{"formula": "GdAgSi", "sg": "P-62m", "case": "(10-10) surface, 18.1 Å film", "xc": "HSEsol", "density of states within about 0.2 eV of the Fermi level [states/eV per atom]": 0.132, "spin polarisation near the Fermi level [%]": 33.34, "largest spin moment on one atom [μB]": 7.104}
{"formula": "L21 Au2GdIn", "xc": "r²SCAN", "density of states within about 0.4 eV of the Fermi level [states/eV per atom]": 0.377, "spin polarisation near the Fermi level [%]": -11.76, "largest spin moment on one atom [μB]": 6.828}
{"formula": "LN-type O3SnZn", "case": "Zn-site Ag, 1-in-8 replacement", "xc": "HSE06", "computed gap between filled and empty levels [eV]": 1.319, "net spin moment of the cell [μB]": 1, "largest spin moment on one atom [μB]": 0.504}
{"formula": "trigonal C2N2Nb3Ta5", "sg": "P3m1", "case": "Nb-site Hf (site 1 of 3), 1-in-12 replacement", "xc": "r²SCAN", "substitution energy [eV]": -0.34}
{"formula": "SrRh2Sn2", "sg": "Cmme", "case": "In substituting for Sn (5-fold site), 1 in 12", "xc": "HSE06", "density of states within about 0.4 eV of the Fermi level [states/eV per atom]": 0.402}
{"formula": "hexagonal AlHPRb(11-20) surface", "sg": "P63mc", "case": "5.9 Å thin film", "xc": "PET-OMat-S (machine-learned potential)", "surface energy [J/m2]": 0.45}
{"formula": "tetragonal Bi2MgSn(110) surface", "sg": "I-42d", "case": "11.9 Å thin film", "xc": "r²SCAN", "electron affinity [eV]": 4.26}
{"formula": "tetragonal FeGe2", "sg": "I4/mcm", "case": "Ge-site Sb, 1-in-16 replacement", "xc": "HSE06", "remark": "doubtful: it includes the strain energy of another functional's geometry", "substitution energy [eV]": 0.24}
{"formula": "triclinic As2Ga7P2Sb3", "sg": "P1", "case": "Ga-site Zn (next to 4 Sb), 1-in-14 replacement", "xc": "r²SCAN", "substitution energy [eV]": 0.43}
{"formula": "tetragonal Ag5Cu4(101) surface", "sg": "I4/mmm", "case": "11.3 Å thin film", "xc": "HSE06", "work function [eV]": 4.09}
{"formula": "tetragonal AuSrZn3(100) surface", "sg": "I4mm", "case": "8.5 Å thin film", "xc": "r²SCAN", "surface energy [J/m2]": 0.88}
{"formula": "ClSbSe", "case": "Cl-site Br in a sheet, 1-in-12 replacement", "xc": "r²SCAN+D3(BJ)", "remark": "doubtful", "electron affinity [eV]": 4.38}
{"formula": "rhombohedral Cd5MgS2Se4", "sg": "R3", "case": "Cd-site In (next to 1 S and 3 Se), 1-in-10 replacement", "xc": "r²SCAN+D3(BJ)-ATM", "remark": "doubtful: the moment doesn't fit the electron count, so bands are partly filled on this k-mesh", "net spin moment of the cell [μB]": 0.778, "largest spin moment on one atom [μB]": 0.179}
{"formula": "orthorhombic AlGaInN3", "sg": "Pmn21", "xc": "HSE06", "volume [Å³/atom]": 12.2}
{"formula": "orthorhombic Co4Si4Zr3", "sg": "Immm", "xc": "MACE-MPA-0 (machine-learned potential)", "shear modulus (Hill average) [GPa]": 112.2, "Young's modulus (Hill average) [GPa]": 281.4, "highest zone-centre vibration of the computed cell [cm⁻¹]": 414.8, "Poisson's ratio (Hill average)": 0.254, "longitudinal speed of sound in a polycrystal [km/s]": 7.197, "transverse speed of sound in a polycrystal [km/s]": 4.132}
{"formula": "CdHg2ZnS4", "sg": "P3m1", "case": "(11-20) surface, 10.1 Å film", "xc": "PBEsol", "electron affinity [eV]": 4.63}